Calculated properties

We ran transition-state theory on rev-vdW-DF2//r2SCAN+rVV10 on the reaction [C5H7O2]* + MoCl5 → Cl* + [C5H7O2]MoCl4* at a full inhibitor layer of acetylacetone (enol) (bound by Hacac + OH* → C5H7O2* + H2O; 2.8 per nm²), less one molecule per cell, on Cu native-oxide surrogate, Cu2O(100) with 5.6 bridging OH per square nanometer (1.43 nm² slab cell, gas phase at 10 Pa) (remark: not checked against measurements; its electronic state is in doubt; other bonds change too; the product can fall back, so it assumes a further step that takes 1 s; with estimated vibrations) and found that its common logarithm of the net per-site reaction rate in s⁻¹ at 250 °C, competition from other reactions ignored is -7.5, its common logarithm of the net per-site reaction rate in s⁻¹ at 400 °C, competition from other reactions ignored is -5.9 and its common logarithm of the net per-site reaction rate in s⁻¹ at 550 °C, competition from other reactions ignored is -6.6.
We ran RPBE//rev-vdW-DF2 on the elementary step AlHF* + * → AlF* + H* on Rh(111) (remark: a bond is so stretched that an adsorbate may be little more than its pieces) and found that its activation energy from the adsorbed reactant is 0.03 eV.
We ran transition-state theory on optB88-vdW//r2SCAN+rVV10 on the reaction Hf(OtBu)4 → C16H35HfO4* + H* (by C-H scission; Hf(OtBu)4 = tetrakis(tert-butoxo)hafnium) at a full inhibitor layer of bis(dimethylamino)dimethylsilane (bound by SiMe2(NMe2)2 → SiC6H17N2* + ½ H2; 1.9 per nm²) on bare Ru(0001) slab (1.57 nm² slab cell, gas phase at 10 Pa) (remark: not checked against measurements; assumes that the H is carried off; the inhibitors move aside, over an unknown barrier; with estimated vibrations) and found that its common logarithm of the net per-site reaction rate in s⁻¹ at 150 °C, competition from other reactions ignored is -15.0, its common logarithm of the net per-site reaction rate in s⁻¹ at 250 °C, competition from other reactions ignored is -13.3 and its common logarithm of the net per-site reaction rate in s⁻¹ at 350 °C, competition from other reactions ignored is -12.0.
We ran RPBE on a single Ir adatom at an Co-substituted A-type step of Ir(111), with every second edge atom replaced by Co (remark: the same calculation in r2SCAN+rVV10 missed its lab check on metal adatoms; the adatom is metastable, as it's lower once it enters or rearranges the surface; the added element's arrangement is assumed) and found that its E_ads(step foot) relative to the gas-phase atom (negative = exothermic) is -6.056 eV.